First-principles data

Compound	Space group	System	Method	Remark	Result
CsPaOS2	#11	for T = 300 K	r2SCAN+rVV10	-	percentage ratio of third-order to harmonic forces under classical thermal sampling 19; percentage of the inverse lifetime of heat-carrying phonons due to four-phonon collisions 22; coherences' conductivity κ$_{C}$ as a percentage of total lattice thermal conductivity 9
RbSmS2	R-3m	at 300 K	r2SCAN+rVV10	-	median mean free path (MFP) of heat-conducting phonons 25 nm; thermal-conductivity-weighted median phonon group velocity 2.1 km/s; τ$_{median}$ of heat-conducting phonons 12 ps
RbSmSe$_{2}$	R$\bar{3}$m	-	HSE06	-	ε$_{∞}$ 4.88; n 2.21; birefringence Δn 0.257; below-gap reflectance 0.142; electronic dipole polarizability 16.9 Å³ per formula unit
Mg$_{3}$MnSe$_{4}$	Pmn2$_{1}$	at 300 K	r2SCAN+rVV10	-	lattice thermal conductivity 13 W/m·K; κ$_{lat}$ without phonon-isotope scattering 13 W/m·K; lattice thermal conductivity at a crystallite size of 100 nm 6.1 W/m·K; lattice thermal diffusivity 8.6 mm²/s; volumetric heat capacity at constant volume 1.49 MJ/(m³ K); heat-capacity-weighted phonon–phonon linewidth in per cent of frequency 0.92
NiCrO(PO$_{4}$)	C2/c	at 600 K	r2SCAN+U	-	κ$_{L}$ along a in a single 100 nm grain 5.7 W/m·K; intragranular κ$_{lat}$ along the b axis (grain size 100 nm) 5.3 W/m·K; c-axis lattice thermal conductivity of a single 100 nm grain 4.1 W/m·K
Ti2WO6	C2/m	-	r2SCAN+U	-	single-axis rms displacement u$_{rms}$ (Ti, 0 K) 0.042 Å; single-axis rms displacement u$_{rms}$ (W, 0 K) 0.026 Å; single-axis rms displacement u$_{rms}$ (O, 0 K) 0.052 Å
Zr3Ni4Bi4	I-42m	-	r²SCAN	signs depend on the cell's orientation	ionic contribution to the clamped EO tensor element r$_{41}$ -0.50 pm/V; ionic contribution to the clamped EO tensor element r$_{63}$ -0.55 pm/V
ZnInAlS$_{4}$	I$\bar{4}$	at 300 K	r²SCAN	-	lattice thermal conductivity along the a axis 9.7 W/m·K; lattice thermal conductivity along the b axis 9.7 W/m·K; lattice part of the thermal conductivity along c 11 W/m·K
NiAsSe	P2$_{1}$3	-	r²SCAN	-	centroid of the Ni-projected phonon DOS 196 cm⁻¹; centroid of the As-projected phonon DOS 174 cm⁻¹; centroid of the Se-projected phonon DOS 167 cm⁻¹
Ba$_{4}$O$_{3}$F$_{2}$	C2/m	p-type conduction	HSE06 + spin-orbit coupling	The holes are so heavy that they may hop rather than move in bands, which the calculation assumes	S at carrier concentration 1e+18 cm⁻³ and T = 300 K 723 μV/K; S at carrier concentration 1e+19 cm⁻³ and T = 300 K 525 μV/K; S at carrier concentration 1e+20 cm⁻³ and T = 300 K 325 μV/K; S at carrier concentration 1e+21 cm⁻³ and T = 300 K 118 μV/K
LiSrTa$_{2}$O$_{6}$(OH)	Ama2	p-type conduction	r2SCAN + spin-orbit coupling	-	S at carrier concentration 1e+18 cm⁻³ and T = 900 K 834 μV/K; S at carrier concentration 1e+19 cm⁻³ and T = 900 K 636 μV/K; S at carrier concentration 1e+20 cm⁻³ and T = 900 K 438 μV/K; S at carrier concentration 1e+21 cm⁻³ and T = 900 K 246 μV/K
Li$_{3}$VO$_{4}$·6H$_{2}$O	R3	at 300 K	r²SCAN	-	frequency at 50% cumulative lattice thermal conductivity for 100 nm grains 56 cm⁻¹; frequency at 90% cumulative lattice thermal conductivity for 100 nm grains 177 cm⁻¹